DFT results

| Formula | Symmetry | System | Functional | Remark | Result |
|---|---|---|---|---|---|
| Si-O cleavage by aqueous HO2⁻ (O-O bond preserved) in a Si(OSiH3)2(OH)-OH cluster representing SiO2 | - | 3 added explicit waters, c(etchant) = 1 mol/L, along the associative path | ωB97M-V/SMD//B3LYP-D4 | this method missed its lab check | ΔEel(separated reactants → product complex) -63.7 kJ mol⁻¹ |
| (2×1) Si(100) with one fluorine atom chemisorbed on each atom of the surface dimers | - | etch step (*Si)2(*SiF)SiF → the surface without it + SiF2(g) (SiF2 leaving, with its neighbour's F; doped with As; As in place of a subsurface Si, two bonds from the site), simulation cell of 1.18 nm² | transition-state theory on HSE06-D3(BJ)//r²SCAN+rVV10 | r2SCAN+rVV10 missed its lab check on barriers; a state is metallic, and so sensitive to the k-mesh; for the first to leave a perfect terrace; for very heavy doping, and the dopant's effect is uncertain by about 0.1 eV; its electronic state is in doubt; the products lie above the transition state; the saddle may be that of another motion | barrier-crossing rate constant at 25 °C, expressed as log10(k/s⁻¹) -51.3; barrier-crossing rate constant at 250 °C, expressed as log10(k/s⁻¹) -22.3; barrier-crossing rate constant at 600 °C, expressed as log10(k/s⁻¹) -6.9 |
| hydroxylated (010) face of beta-Ga2O3 bearing 5.8 terminal and 5.8 bridging OH groups per square nanometer | - | Sn atom (in C4H12N2Sn; bonded to 2 N, and to 4 O of the surface) of the adsorbed product of the step O-H* + O-Sn(NMe2)3* → (O)2Sn(NMe2)2* + HNMe2 (earlier: Sn(NMe2)4 binds at O-H and loses NMe2 as HNMe2), surface coverage 0.73 nm⁻² | HSE06 ΔSCF on r²SCAN+rVV10 geometries | its lab check passed, but had no case like this; its calibration, in a metal, may not carry over; the product may have lower forms | BE(Sn 3d5/2) relative to E_vac of the surface prior to adsorption (single-line experimental calibration) 491.26 eV |
| amorphous Ga-Zn oxide (Ga:Zn = 1:1) | - | Zn atom (bonded to 5 O at 2.02 to 2.18 Å), defect-free, quenched sample 8 | HSE06 on r²SCAN geometries | such values missed their lab check; a learned potential made the glass | nuclear quadrupole coupling constant C_Q of ⁶⁷Zn 15.0 MHz |
| Ga-site-doped GaSb (F-43m) with 5.5×10²⁰ Ca atoms per cm³ (3.12% of that sublattice) | - | periodic charge-neutral dopants, lattice of the undoped crystal from vdW-corrected r2SCAN (rVV10), site point group 3m, no spin-orbit coupling | TASK on r²SCAN geometries | not checked against measurements; another form is close in energy, and other methods may prefer it | VBM energy of the doped crystal relative to the pristine VBM, after alignment at the host cores 0.110 eV; unfolded spectral weight of the valence band maximum 92 %; Ca character of the VBM 0.6 %; ΔEC on doping (host-core aligned) 0.103 eV; unfolded weight at the conduction band edge Ec 89 %; Ca-projected weight of the conduction-band edge 0.1 % |
| amorphous InGaZnO4 with 6.9 OH per nm² | - | band of the O-H stretch of OH bonded to Ga (one mode per cell) at the reacting site before the step O-H* + Si(OEt)4 → O-Si(OEt)3* + EtOH, 1.2 nm² cell | PBEsol | not checked against measurements; one small patch, and a learned potential made the glass | infrared band strength per cell for out-of-plane polarisation 14 km/mol |
| amorphous In-Ga-O with In:Ga = 1:1 | - | Ga atom (bonded to 4 O at 1.82 to 1.93 Å), quenched sample no. 6, free of defects | HSE06 on r²SCAN geometries | such values missed their lab check; a learned potential made the glass | quadrupole interaction constant C_Q of the ⁷¹Ga nucleus 19.7 MHz |
| CeO2 | Fm-3m | fluorite-type structure, in tension along [100], other stresses relaxed | PBEsol | past the first instability in r2SCAN | tensile stress (true) at 7.5% extension 21.4 GPa; tensile stress (true) at 10% extension 27.9 GPa; tensile stress (true) at 12.5% extension 34.1 GPa; tensile stress (true) at 15% extension 40.0 GPa; tensile stress (true) at 17.5% extension 45.5 GPa; tensile stress (true) at 20% extension 50.6 GPa |
| gas-phase protolysis WHCp2I + HI → WCp2I2 + H2 | - | - | PW6B95-D3(BJ)//ωB97X-D3(BJ) | the same calculation in ωB97M-V missed its lab check on transition metals' reaction enthalpies | ΔH_rxn at 298 K -63.1 kJ mol⁻¹ |
| OH-terminated a-SiO2, reconstructed, then dosed with HCl at 1.4 nm⁻² | - | recoil ejection of H2O from the surface, single trajectory, 1.096 eV kick to the whole H2O along the outward normal, not covalently bound, O 2.30 Å below the topmost atom, 1.45 nm² surface cell at 0 K | r²SCAN molecular dynamics | may be off, as the trajectory didn't conserve energy well; a learned potential made the glass | maximum restoring force on H2O 0.33 eV/Å; upward displacement of the H2O at maximum restoring force 1.99 Å; polar ejection angle θ of H2O at the moment of escape 31 °; lateral KE of the ejected H2O as it comes clear 0.11 eV; internal (rotational + vibrational) kinetic energy of the ejected H2O as it comes clear 0.01 eV; E_kin of the slab at the instant the ejected H2O clears the surface 0.03 eV |
| α-Al2O3 | R-3c | La on Al's site next to interstitial H, charge +1, atom: O with 1 H at 0.99 Å, 3 Al at 1.93 to 2.15 Å and 1 La at 2.59 Å, 1.0 Å from the defect | r²SCAN ΔSCF | such values missed their lab check | EB(O 1s) − EB(O 1s, perfect crystal) 2.21 eV; initial-state component of the oxygen 1s XPS chemical shift, referenced to the defect-free host 2.09 eV; final-state contribution to the O 1s core-level shift relative to the perfect crystal 0.12 eV |
| a shorted capacitor of wurtzite Al0.67Sc0.33N (0001) between Ti-ended TiN(111) electrodes | - | 8 cation planes thick, ordered alloy with zigzag chains of the rarer cation, rock-salt TiN strained to fit the film, abrupt single-domain model, with 1/3 N removed and 1/3 O added for each outermost cation at its top interface, polarized toward the top interface | r²SCAN+rVV10 | not checked against measurements; the electrode is strained by up to 5.6% | out-of-plane polarization at the film center normalized to the bulk value 101 % |